Simulation summary

PBEsol ΔSCF on HSE06 geometries predicts that a Si atom (bonded to 1 H at 1.48 Å and 4 O at 1.67 to 1.76 Å; bonded to the added H; 4.7 Å into the amorphous SiO2 from the interface) at interstitial H (charge -1; 4.7 Å into the amorphous SiO2 from the interface) in a stack of amorphous SiO2 with a monoclinic HfO2(001) overlayer (remark: atoms' shifts narrowly missed their lab check; one small model of the interface; the frozen core made Si's shifts 12% too large in test molecules) has a Si 2p binding energy shift relative to the average inside the defect-free amorphous SiO2 of -2.39 eV, a Si 2p binding energy shift due to initial-state effects, relative to the line averaged over the interior of the amorphous SiO2 before the defect is introduced of -2.06 eV and a Si 2p binding energy shift arising from final-state effects, relative to the average line inside the amorphous SiO2 in the absence of the defect of -0.33 eV.